Computed values

the study of doping limits (r2SCAN, against HSE06's band edges) run on ZnMoN2 in R3m finished: p-type Fermi-level pinning energy above the valence-band maximum = -0.46 eV, n-type doping limit below the CBM = 0.97 eV
r2SCAN+rVV10 run on Ra2P2S6 in R-3m finished: formation enthalpy = -1.36 eV/atom
DFT (r2SCAN) run on NiHfS2 in P21/m finished: density = 7.41 g/cm³, cohesive energy per atom = 5.52 eV/atom
DFT (r2SCAN) run on strontium zinc oxide in Pnma finished: E_ST(h⁺) = 0.21 eV, self-trapped hole level depth = 0.70 eV
DFT (r2SCAN) run on BaZr4Tc2RuSn in P4/nmm finished: cell volume per atom = 22.8 Å³ per atom
r2SCAN+rVV10 run on calcium uranate in R-3m finished: incompressibility = 159 GPa
DFT (r2SCAN) run on Ti2Nb2InSnB6 in P3m1 finished: cell volume per atom = 11.8 Å³ per atom
DFT (PBEsol) run on K2BeF4 in Pnma finished: calculated E_g = 7.07 eV
r2SCAN+rVV10 run on Ba2Ir in P63/mmc, (11-22) surface finished: surface energy per unit area = 0.27 J/m²
DFT (r2SCAN) run on Cu2PdO4 in C2/m finished: formation enthalpy = -0.63 eV/atom
r2SCAN+rVV10 run on CdAl in P-3m1 finished: cell volume per atom = 18.8 Å³ per atom
DFT (r2SCAN) run on CaAgTlIn in Pnma finished: density = 7.81 g/cm³, energy relative to the most stable decomposition products = 12 meV per atom, cohesive energy per atom = 2.71 eV/atom, DOS(E_F) = 0.32 per eV per atom
derived from HSE06, and from the study of doping limits (r2SCAN, against HSE06's band edges) run on Mg3Ga3N5 in R3m finished: energy span from the hole-doping limit to the electron-doping limit = -0.11 eV
DD-r2SCANH with spin-orbit coupling run on Mg2Cd3TeS4 in I-4m2 finished: minimum direct energy gap less the fundamental gap with the dielectric-dependent hybrid DD-r²SCANH = 0.00 eV
DFT (PBEsol) run on perovskite CaNbO3 finished: formation enthalpy = -2.90 eV/atom
DFT (r2SCAN) run on Li5AlF8 in Pmc21 finished: formation enthalpy = -3.36 eV/atom
r2SCAN+rVV10 run on Nb3Mo18Tc4S47 (0001) in P31m finished: surface energy per unit area = 0.20 J/m²
DFT (r2SCAN) run on Zn2Sc3In5Sn2O18 in P3, (11-20) surface finished: surface energy per unit area = 1.57 J/m²
DFT (r2SCAN) run on Pd25Ge9 in P-3, interstitial H finished: binding energy E_b of one inserted H atom = -0.31 eV, relaxation volume of one H interstitial = 3.2 Å³, total magnetic moment of the cell with one extra H atom relative to the pristine cell = 0.00 μB
DFT (r2SCAN) run on PbLa2O4 in R-3m finished: cell volume per atom = 16.9 Å³ per atom
r2SCAN+rVV10 run on Zr2SeS3 in R-3m finished: formation enthalpy = -1.73 eV/atom
r2SCAN+rVV10 run on La24AcAs23 in I422 finished: density = 6.84 g/cm³, energy relative to the most stable decomposition products = 287 meV per atom, cohesive energy per atom = 5.13 eV/atom, DOS(E_F) = 0.41 per eV per atom
DFT (r2SCAN) run on EuErRuH6 in F-43m (remark: 4f moments left out) finished: net spin moment = 0.81 μ_B/atom
hybrid DFT (HSE06) run on actinium phosphide in P63/mmc finished: calculated smallest valence-to-conduction band separation at the same k-point = 0.77 eV, density = 6.77 g/cm³